Simulation summary

crystal & space group & case & functional & remark & result \\
\hline
WMoTeS3 & - & sheet & DFT (PBE) & - & mean distance to the closest neighbouring atom 2.465 Å; distance between the outermost atomic planes 3.509 Å; unit cell dimension a 3.270 Å; b-axis length 5.636 Å; average distance between S and its 3 nearest neighbours 2.423 Å; average distance between Te and its 3 nearest neighbours 2.720 Å \\
AuCuSn$_{8}$ & C222, orthorhombic & (100) face, d$_{slab}$ = 6.7 Å & DFT (PBE) & - & mean distance to the closest neighbouring atom 2.779 Å; separation of the film's two opposite outermost atomic planes 4.540 Å; minimum interatomic distance 2.678 Å \\
antifluorite Na$_{2}$Se & - & (110) face, d$_{slab}$ = 14.5 Å & DFT (PBE) & - & mean distance to the closest neighbouring atom 2.915 Å; separation of the film's two opposite outermost atomic planes 11.98 Å; minimum interatomic distance 2.876 Å \\
Ta2O5 & Pmmn & (010) surface, 19.5 Å film & r2SCAN meta-GGA & - & mean distance to the closest neighbouring atom 1.920 Å; separation of the film's two opposite outermost atomic planes 17.53 Å; minimum interatomic distance 1.881 Å \\
InGaAsSb & P3m1, trigonal & (11$\bar{2}$0) face, d$_{slab}$ = 4.4 Å & DFT (PBE) & - & mean distance to the closest neighbouring atom 2.550 Å; separation of the film's two opposite outermost atomic planes 3.182 Å; minimum interatomic distance 2.452 Å \\
NiO & Fm-3m & (110) surface, 7.4 Å film & DFT (PBE) & not the ground state; doubtful & mean distance to the closest neighbouring atom 2.021 Å; separation of the film's two opposite outermost atomic planes 5.827 Å; minimum interatomic distance 1.949 Å \\
Sn2GeSeTe2 & P21/m & (010) surface, 6.5 Å film & DFT (PBE) & - & mean distance to the closest neighbouring atom 2.747 Å; separation of the film's two opposite outermost atomic planes 4.479 Å; minimum interatomic distance 2.349 Å \\
VPtNi & Imm2, orthorhombic & (100) face, d$_{slab}$ = 4.0 Å & DFT (PBEsol) & - & mean distance to the closest neighbouring atom 2.419 Å; separation of the film's two opposite outermost atomic planes 2.701 Å; minimum interatomic distance 2.210 Å \\
FeNiB$_{2}$ & Amm2, orthorhombic & (010) face, d$_{slab}$ = 5.7 Å & DFT (PBEsol) & - & mean distance to the closest neighbouring atom 1.906 Å; separation of the film's two opposite outermost atomic planes 4.170 Å; minimum interatomic distance 1.752 Å \\
zinc-blende InSb & F-43m & (110) surface, 11.5 Å film & DFT (PBEsol) & - & mean distance to the closest neighbouring atom 2.803 Å; separation of the film's two opposite outermost atomic planes 9.758 Å; minimum interatomic distance 2.785 Å \\
SnSiO$_{4}$ & Cmmm, orthorhombic & (010) face, d$_{slab}$ = 6.4 Å & DFT-LDA & - & mean distance to the closest neighbouring atom 1.831 Å; separation of the film's two opposite outermost atomic planes 5.745 Å; minimum interatomic distance 1.718 Å \\
CuInO2 & P3m1 & (11-20) surface, 7.0 Å film & DFT (PBE) & - & mean distance to the closest neighbouring atom 1.992 Å; separation of the film's two opposite outermost atomic planes 5.628 Å; minimum interatomic distance 1.865 Å \\